Within DFT (r2SCAN), Na2Tl2B10O17 [C2/c] is found to have a mean atoms-in-molecules (AIM) charge on Na of 0.90 e, a mean atoms-in-molecules (AIM) charge on Tl of 0.83 e, a mean atoms-in-molecules (AIM) charge on B of 2.43 e and a mean atoms-in-molecules (AIM) charge on O of -1.63 e.
Within DFT (r2SCAN), Mg2Cu3In [P63/mmc] is found to have a mean atoms-in-molecules (AIM) charge on Mg of 1.56 e, a mean atoms-in-molecules (AIM) charge on Cu of -0.80 e and a mean atoms-in-molecules (AIM) charge on In of -0.70 e.
Within DFT (r2SCAN), YCoGa3 [Pnma] is found to have a mean atoms-in-molecules (AIM) charge on Y of 1.59 e, a mean atoms-in-molecules (AIM) charge on Co of -0.69 e and a mean atoms-in-molecules (AIM) charge on Ga of -0.30 e.
Within r2SCAN+rVV10, K3CeY3Se8 [R-3m] is found to have a mean atoms-in-molecules (AIM) charge on K of 0.81 e, a mean atoms-in-molecules (AIM) charge on Ce of 1.85 e, a mean atoms-in-molecules (AIM) charge on Y of 1.97 e and a mean atoms-in-molecules (AIM) charge on Se of -1.27 e.
Within r2SCAN+rVV10, KNa3Tl2I6 [C2/m] is found to have a mean atoms-in-molecules (AIM) charge on K of 0.82 e, a mean atoms-in-molecules (AIM) charge on Na of 0.87 e, a mean atoms-in-molecules (AIM) charge on Tl of 0.59 e and a mean atoms-in-molecules (AIM) charge on I of -0.77 e.
CaHf2Ir3 [P4/mmm] was studied in DFT (r2SCAN), where its mean atoms-in-molecules (AIM) charge on Ca equals 1.33 e, its mean atoms-in-molecules (AIM) charge on Hf equals 1.82 e and its mean atoms-in-molecules (AIM) charge on Ir equals -1.66 e.
Ba3Ir4In4 [I-43m] was studied in DFT (r2SCAN), where its mean atoms-in-molecules (AIM) charge on Ba equals 1.20 e, its mean atoms-in-molecules (AIM) charge on Ir equals -1.01 e and its mean atoms-in-molecules (AIM) charge on In equals 0.11 e.
Within DFT (r2SCAN), Mg4CuAu3 [R-3m] is found to have a mean atoms-in-molecules (AIM) charge on Mg of 1.61 e, a mean atoms-in-molecules (AIM) charge on Cu of -0.86 e and a mean atoms-in-molecules (AIM) charge on Au of -1.85 e.
Within DFT (r2SCAN), InGa8Al2 [C2/m] is found to have a mean atoms-in-molecules (AIM) charge on In of 0.14 e, a mean atoms-in-molecules (AIM) charge on Ga of -0.25 e and a mean atoms-in-molecules (AIM) charge on Al of 0.93 e.
Within DFT (r2SCAN), Y2ZnGa [P4/mmm] is found to have a mean atoms-in-molecules (AIM) charge on Y of 1.47 e, a mean atoms-in-molecules (AIM) charge on Zn of -1.37 e and a mean atoms-in-molecules (AIM) charge on Ga of -1.56 e.
Within DFT (r2SCAN), CoNi2Zn [Pmmm] is found to have a mean atoms-in-molecules (AIM) charge on Co of 0.16 e, a mean atoms-in-molecules (AIM) charge on Ni of -0.19 e and a mean atoms-in-molecules (AIM) charge on Zn of 0.23 e.
YCo2P2 [P-3m1] was studied in DFT (r2SCAN), where its mean atoms-in-molecules (AIM) charge on Y equals 1.72 e, its mean atoms-in-molecules (AIM) charge on Co equals 0.07 e and its mean atoms-in-molecules (AIM) charge on P equals -0.92 e.
CaScNi10 [Pmmm] was studied in DFT (r2SCAN), where its mean atoms-in-molecules (AIM) charge on Ca equals 1.35 e, its mean atoms-in-molecules (AIM) charge on Sc equals 1.68 e and its mean atoms-in-molecules (AIM) charge on Ni equals -0.30 e.
Within DFT (r2SCAN), MnCo2Ni8 [C2/m] is found to have a mean atoms-in-molecules (AIM) charge on Mn of 0.68 e, a mean atoms-in-molecules (AIM) charge on Co of 0.18 e and a mean atoms-in-molecules (AIM) charge on Ni of -0.13 e.
Mg14FeBi [P-6m2] was studied in DFT (r2SCAN), where its mean atoms-in-molecules (AIM) charge on Fe equals -3.73 e and its mean atoms-in-molecules (AIM) charge on Bi equals -2.57 e.
Within DFT (r2SCAN), Pd4Ga3Si [R3] is found to have a mean atoms-in-molecules (AIM) charge on Pd of -0.55 e, a mean atoms-in-molecules (AIM) charge on Ga of 0.56 e and a mean atoms-in-molecules (AIM) charge on Si of 0.54 e.
Rb2NaRhH6 [P-3m1] was studied in DFT (r2SCAN), where its mean atoms-in-molecules (AIM) charge on Rb equals 0.82 e, its mean atoms-in-molecules (AIM) charge on Na equals 0.82 e, its mean atoms-in-molecules (AIM) charge on Rh equals 0.13 e and its mean atoms-in-molecules (AIM) charge on H equals -0.43 e.
BaAu2ZnIn [I-4m2] was studied in DFT (r2SCAN), where its mean atoms-in-molecules (AIM) charge on Ba equals 1.34 e, its mean atoms-in-molecules (AIM) charge on Au equals -1.01 e, its mean atoms-in-molecules (AIM) charge on Zn equals 0.25 e and its mean atoms-in-molecules (AIM) charge on In equals 0.42 e.
Within DFT (r2SCAN), Rb2Pd(IO3)6 [R-3] is found to have a mean atoms-in-molecules (AIM) charge on Rb of 0.90 e, a mean atoms-in-molecules (AIM) charge on Pd of 1.58 e, a mean atoms-in-molecules (AIM) charge on I of 2.68 e and a mean atoms-in-molecules (AIM) charge on O of -1.08 e.
Within DFT (r2SCAN), ordered NiGa0.75Al0.25 [P4/mmm] is found to have a mean atoms-in-molecules (AIM) charge on Ni of -0.72 e, a mean atoms-in-molecules (AIM) charge on Ga of 0.32 e and a mean atoms-in-molecules (AIM) charge on Al of 1.90 e.
Within r2SCAN+rVV10, La8As3PSe4 [R-3m] is found to have a mean atoms-in-molecules (AIM) charge on La of 1.62 e, a mean atoms-in-molecules (AIM) charge on As of -1.78 e, a mean atoms-in-molecules (AIM) charge on P of -1.86 e and a mean atoms-in-molecules (AIM) charge on Se of -1.44 e.
Within DFT (r2SCAN), La2NiZn5 [Cmcm] is found to have a mean atoms-in-molecules (AIM) charge on La of 1.39 e, a mean atoms-in-molecules (AIM) charge on Ni of -0.90 e and a mean atoms-in-molecules (AIM) charge on Zn of -0.38 e.
Within DFT (r2SCAN), Mg3AgAu [C2/m] is found to have a mean atoms-in-molecules (AIM) charge on Mg of 1.45 e, a mean atoms-in-molecules (AIM) charge on Ag of -1.83 e and a mean atoms-in-molecules (AIM) charge on Au of -2.53 e.
Within r2SCAN+rVV10, C6H10HgO2 [P21/c] is found to have a mean atoms-in-molecules (AIM) charge on Hg of 0.65 e, a mean atoms-in-molecules (AIM) charge on H of 0.04 e, a mean atoms-in-molecules (AIM) charge on C of 0.23 e and a mean atoms-in-molecules (AIM) charge on O of -1.23 e.
Within DFT (r2SCAN), BaCu4SeS2 [P4/mmm] is found to have a mean atoms-in-molecules (AIM) charge on Ba of 1.41 e, a mean atoms-in-molecules (AIM) charge on Cu of 0.42 e, a mean atoms-in-molecules (AIM) charge on Se of -0.84 e and a mean atoms-in-molecules (AIM) charge on S of -1.13 e.
MgPd2PtB [P4/mmm] was studied in DFT (r2SCAN), where its mean atoms-in-molecules (AIM) charge on Mg equals 1.64 e, its mean atoms-in-molecules (AIM) charge on Pd equals -0.44 e, its mean atoms-in-molecules (AIM) charge on Pt equals -0.93 e and its mean atoms-in-molecules (AIM) charge on B equals 0.18 e.
KAg2NbSe4 [Ama2] was studied in r2SCAN+rVV10, where its mean atoms-in-molecules (AIM) charge on K equals 0.88 e, its mean atoms-in-molecules (AIM) charge on Ag equals 0.23 e, its mean atoms-in-molecules (AIM) charge on Nb equals 1.62 e and its mean atoms-in-molecules (AIM) charge on Se equals -0.74 e.
Within r2SCAN+rVV10, Sn3S4 [R-3m] is found to have a mean atoms-in-molecules (AIM) charge on Sn of 1.21 e and a mean atoms-in-molecules (AIM) charge on S of -0.91 e.
Within DFT (r2SCAN), Ir2Zn [P-3m1] is found to have a mean atoms-in-molecules (AIM) charge on Ir of -0.24 e and a mean atoms-in-molecules (AIM) charge on Zn of 0.48 e.
Np2BrF6 [C2/m] was studied in r2SCAN+U, where its mean atoms-in-molecules (AIM) charge on Np equals 2.59 e, its mean atoms-in-molecules (AIM) charge on Br equals -0.56 e and its mean atoms-in-molecules (AIM) charge on F equals -0.77 e.
Within r2SCAN+rVV10, TiSnSe3 [P21/m] is found to have a mean atoms-in-molecules (AIM) charge on Ti of 1.69 e, a mean atoms-in-molecules (AIM) charge on Sn of 0.99 e and a mean atoms-in-molecules (AIM) charge on Se of -0.89 e.
Ca2MnPd3Ge4 [P-4m2] was studied in DFT (r2SCAN), where its mean atoms-in-molecules (AIM) charge on Ca equals 1.43 e, its mean atoms-in-molecules (AIM) charge on Mn equals 0.58 e, its mean atoms-in-molecules (AIM) charge on Pd equals -0.83 e and its mean atoms-in-molecules (AIM) charge on Ge equals -0.24 e.